Calculated properties

When rhombohedral CdAlSbTe (R3m) is calculated with DD-r²SCANH with spin-orbit coupling, the DD-r2SCANH minimum direct gap minus fundamental gap is 0.00 eV.
We ran r²SCAN+rVV10 on monoclinic KC4Bi2 (P21/m) and found that its atomic volume is 21.8 Å3/atom.